Within r²SCAN, an O vacancy near the interface of Al2O3 on GaN(0001) (4.8 Å into the amorphous Al2O3 from interface 1, the Ga face, (0001), of GaN against Al2O3, total charge +2, reaction: H in the O vacancy + H on a nearby anion → the vacancy + H2) (remark: one path at one site in one model; not checked against measurements) is found to have a forward barrier height of 1.01 eV, a back-reaction barrier, Eb,rev of 0.23 eV and an energy of the final state relative to the initial state of 0.77 eV.
Within r²SCAN, the V_O + 2H defect close to the β-Ga2O3(-201)/amorphous Al2O3 interface (3.3 Å into the β-Ga2O3 from interface 1) (remark: one site in one model; one charge is only metastable; includes a wider rearrangement of the stack; its depth differs with its charge; the same calculation in HSE06 missed its lab check) is found to have a Fermi-level position of the +2/+1 charge-state crossover above the β-Ga2O3 VBM of 4.33 eV and a Fermi-level position of the +2/0 charge-state crossover above the β-Ga2O3 VBM of 3.04 eV.
Within BEEF-vdW on rev-vdW-DF2 geometries, an ordered monolayer of the amine C8H19N (R-NH2 → RNH2*, R = octyl) on bare Ni(111) substrate (3.85 molecules per nm², 1 per cell) (remark: not checked against measurements; uncertain by about 0.2 μB) is found to have a FM slab spin moment difference, coated minus uncoated of -0.2 μB per molecule.
Within RPBE on r2SCAN geometries, vacancy-assisted silicon migration in HfB2 (No. 191) (on Hf's site, paired with a vacancy of Hf) (remark: the same calculation in r2SCAN missed its lab check; may not be converged with the cell's size) is found to have an activation energy for diffusion with a frozen-in vacancy concentration of 3.58 eV.
a metal-ferroelectric-metal stack of (111)-oriented Pca2_1 Hf0.5Zr0.5O2 and Rh(111) electrodes at zero bias (6 cation planes thick, ordered alloy, fcc Rh strained to fit the film, abrupt single-domain model, polarization counted from cubic fluorite, with 1/2 O removed and 1/2 N added for each outermost cation at its top interface) was studied in PBEsol on r2SCAN+rVV10 geometries (remark: not checked against measurements), where its change in mean electron barrier of both interfaces on polarization reversal (Pup − P_down) equals -0.14 eV and its [E(P↑) − E(P↓)]/A equals -0.05 J m⁻².
a slab model of the orthorhombic Pca21 ZrO2 (101) surface (free-standing, 8 cation layers) (polar axis c, with 3 × (O replaced by NH) on each face per 37 Å² cell) was studied in r2SCAN+rVV10 (remark: not checked against measurements; it may have no barrier to the lower form; sensitive to the arrangement of H; only metastable), where its vacuum level difference between the polar faces (positive minus negative) equals -1.54 eV.
CHCCCO adsorbed on the Ir(100) surface was studied in optB88-vdW//rev-vdW-DF2 (remark: the same calculation in rev-vdW-DF2 missed its lab check), where its energy of formation from CH4(g), H2O(g) and H2(g) equals 4.98 eV.
A hydroxyl's O at interstitial H (charge +1) in amorphous phase of In-Ga-Zn-O with 2:2:1 cation stoichiometry was studied in r2SCAN with half a core hole (remark: such values missed their lab check; a learned potential made the glass; some sites include a lasting rearrangement of the glass), where its mean E_onset at the O K edge (3 sites bonded to 2 In + 1 Ga, threshold 0.25 Mb, broadening 1 eV, calibrated to expt. ZnO peak) equals 533.83 eV, its mean E_onset at the O K edge (4 sites bonded to 2 In + 1 Zn, threshold 0.25 Mb, broadening 1 eV, calibrated to expt. ZnO peak) equals 533.37 eV, its 4-site average of the K-shell photoabsorption threshold Eth of O in 3-fold In coordination (0.25 Mb crossing, 1 eV smearing, calibrated to the experimental ZnO peak position) equals 532.92 eV, its mean E_onset at the O K edge (5 sites bonded to 1 In + 1 Ga, threshold 0.25 Mb, broadening 1 eV, calibrated to expt. ZnO peak) equals 533.60 eV, its O K-edge onset for O bonded to 1 In + 1 Ga + 1 Zn (σ = 0.25 Mb, 1 eV broadening, calibrated to expt. ZnO peak, avg. of 4 sites) equals 534.16 eV and its mean E_onset at the O K edge (3 sites bonded to 1 In + 1 Zn, threshold 0.25 Mb, broadening 1 eV, calibrated to expt. ZnO peak) equals 533.17 eV.
Within a collision-limit estimate on ωB97M(2)//PBE0-D3(BJ) with Lindemann falloff, the gas-phase reaction CH3CH2NH2 → CH2NH2 + CH3 (remark: not checked against measurements) is found to have a log k upper limit (base 10, k in s⁻¹) at 300 °C and 100 Pa N2 of -13.1.
wurtzite-type BeO with zinc substituted on 25% of the cation sites (stress-free, one quasi-random Be36Zn12O48 cell, lowest unconstrained path found for polarization reversal in 48 formula units) was studied in HSE06 on r2SCAN+rVV10 geometries (remark: not checked against measurements), where its activation barrier for ferroelectric switching equals 46.8 meV per formula unit.
Within r2SCAN+rVV10, Zr/1H-MoSe2 monolayer with one upper-face Se monovacancy (one Zr atom, no substrate) (remark: this method missed its lab check; the highest hop lies on one face, not in the crossing) is found to have a ΔETS for atom permeation, referenced to the gas-phase atom of -2.38 eV, an energy of the penetration transition state referenced to bulk Zr of 3.57 eV and a transition-state energy for passing through the sheet, relative to an adatom on the pristine sheet of -0.01 eV.
A Zn atom (neighbours O at 1.96, 2.00 and 2.04 Å; H at 1.59 Å; nearest metal Zn at 2.72 Å; 1.59 Å from the defect) at an O vacancy with one H 3.5 Å away (charge -1; as H on metal; the missing O was bonded to 1 In and 3 Zn; the metals nearest to the vacant site are In at 1.6 Å, Zn at 1.9 Å, Zn at 2.6 Å, Zn at 2.6 Å and Zn at 3.0 Å) in amorphous In-Zn oxide (In:Zn = 1:5) was studied in r2SCAN ΔSCF (remark: not checked against measurements; a learned potential made the glass; metals trap two of the electrons, and in HSE06 such forms are almost never as stable as charge +1; includes a lasting rearrangement of the glass; without the cell's charged background, about 0.2 eV higher per unit of positive charge), where its core-electron binding energy shift ΔCEBE of Zn 2p from the Zn mean in the defect-free film equals 0.08 eV.
Within r²SCAN, a Ga atom (bonded to 5 O; 3.75 Å from the defect) at interstitial H (charge -1; as a hydroxyl; nearest metals Ga at 2.2 Å, Ga at 2.4 Å, In at 2.7 Å, In at 3.0 Å and Ga at 3.2 Å) in amorphous In-Ga oxide (In:Ga = 1:5) (remark: such values missed their lab check; a learned potential made the glass; metals trap two of the electrons, and in HSE06 such forms are almost never as stable as charge +1; includes a lasting rearrangement of the glass) is found to have a NQCC C_Q for Ga-71 of 17.6 MHz and a quadrupolar asymmetry parameter ηQ of 0.24.
N on O's site in Cu2O (Pn-3m) (net spin 1 μB at charge 0 and 0 μB at charge -1) was studied in r2SCAN + one-dimensional multiphonon theory with HSE06 coupling (remark: other routes probably dominate; such values missed their lab check badly, and real capture can be far faster), where its electron capture cross section by direct multiphonon emission at 300 K for the defect in charge state 0 equals 1.1e-22 cm².
Within harmonic transition-state theory on RPBE//rev-vdW-DF2, the reaction CH2CCCCH* → CH2CCC* + CH* on Co/Si-terminated CoSi2(110) (remark: the surface itself rearranges) is found to have a log10(kf/s⁻¹) at 200 °C of 1.7, a log10(kf/s⁻¹) at 300 °C of 3.8, a log10(kf/s⁻¹) at 400 °C of 5.3 and a log₁₀(k_−1/s⁻¹), reverse step, per site with θ = 1 for each reacting adsorbate, T = 300 °C of 3.8.
ZrO2 + 3.12 at.% Be (cation basis), orthorhombic Pbca, antipolar, with 1.56% of O sites empty to balance the dopant charge (clamped to the polar phase's (001) plane at +2% biaxial strain, in its own lowest orientation, one quasi-random Zr31BeO63 cell) was studied in LDA (remark: not checked against measurements), where its smallest pseudocubic lattice constant equals 4.893 Å, its second-longest pseudocubic lattice parameter equals 5.135 Å and its long-axis lattice parameter of the pseudocubic cell equals 5.312 Å.
A surface Ga atom (bonded to 4 O; 0.7 Å below the adsorbate-free surface's top heavy atom) beside reacted H2 (split into H (on Ga) and H (on O)) on bare (010)-oriented β-Ga2O3 surface (coverage 0.73 per nm²) was studied in PBEsol ΔSCF on r2SCAN+rVV10 geometries (remark: its lab check passed, but had no case like this; the surface is metastable, as it has a lower form; its calibration, in a metal, may not carry over; other products may be lower), where its Ga 2p3/2 core ionization energy (relative to the vacuum level of the surface with no adsorbate, calibrated using one experimental peak) equals 1123.81 eV.
An O atom (neighbours Ga at 1.98 Å (which has 5 O), Ga at 2.05 Å (4 O), In at 2.08 Å (3 O); 2.33 Å from the defect) at an O vacancy with one H 2.5 Å away (charge 0; as H on metal; the missing O was bonded to 1 In, 1 Ga and 1 Zn; the metals nearest to the vacant site are In at 2.0 Å, Zn at 2.2 Å, In at 2.6 Å, Ga at 3.1 Å and Zn at 3.1 Å) in low-density non-crystalline InGaZnO4 (mass density 5.24 g/cm³) was studied in HSE06 on r2SCAN geometries (remark: not checked against measurements; a learned potential made the glass; this form is never the stable one in HSE06), where its oxygen-17 isotropic hyperfine coupling (HFC) equals -18.1 MHz, its ¹⁷O hyperfine tensor eigenvalue closest to zero equals -5.6 MHz, its principal ¹⁷O hyperfine coupling constant of intermediate magnitude equals -6.2 MHz and its ¹⁷O hyperfine principal value (largest in magnitude) equals -42.6 MHz.
interstitial F hopping along the Σ3 (111)[1-10] symmetric tilt grain boundary in RuAl with the CsCl structure was studied in r²SCAN (remark: not checked against measurements), where its defect segregation energy with respect to bulk RuAl (negative = bound) equals -2.39 eV.
Within r2SCAN+rVV10//rev-vdW-DF2, atomic Cl adsorbed on Co/Si-terminated CoSi(100) precovered with 1.9 (Cp) per nm² (1.56 nm² cell) (remark: the same calculation in rev-vdW-DF2 missed its lab check on clean surfaces; the slab's lower magnetic state isn't used; the clean surface's cell may differ in width) is found to have a coverage-induced change in adsorption energy from the clean surface (positive if weaker) of -0.05 eV.
Within r2SCAN+rVV10 on rescaled rev-vdW-DF2 geometries, hydrogen outdiffusion at the rhodium (100) surface (the most weakly bound atom of an adsorbed layer of 15.5 H atoms/nm² (9 per cell), with the others left on the surface, from its most stable site up to 2.15 Å deep to that on the surface) (remark: not checked against measurements) is found to have an overall ΔE‡ (no ZPE correction) of 0.23 eV.
Within r²SCAN, amorphous Ni60Nb40 with one Ni atom replaced by Ag (mean over sites) (remark: not checked against measurements; a learned potential made the glass; only 1 site gave a value; sites were chosen for an easy hop of the host's atom) is found to have a binding energy with an adjacent nickel vacancy, positive when binding is favorable of 0.26 eV and a barrier to jump into a neighbouring Ni vacancy of 0.09 eV.
Within r2SCAN on r2SCAN+rVV10 geometries, a Sb atom (in ClHOSb; bonded to O and Cl, and to O of the surface) of the adsorbed product of the step O-SbCl2* + H2O → O-SbCl(OH)* + HCl (earlier: SbCl3 binds at O-H and loses Cl as HCl) on α-cristobalite SiO2 (101) with silanol number αOH = 4.9 nm⁻² (single silanols) (coverage 0.61 per nm²) (remark: the product may have lower forms) is found to have a ground-state Bader charge of Sb of 1.86 e.
Within r2SCAN+rVV10, one NH3 molecule in amorphous phase of GeSe2 (at one cell's lowest site, centred 2.62 Å from the nearest atom of the undisturbed glass, closest contact N to Ge 2.25 Å, at rest) (remark: a learned potential made the glass) is found to have a net Bader charge on the molecule of 0.07 e, a greatest distance between bonded atoms of the molecule of 1.030 Å, a maximum displacement d_max of any glass atom of 0.54 Å and a deformation energy of the glass of 0.57 eV.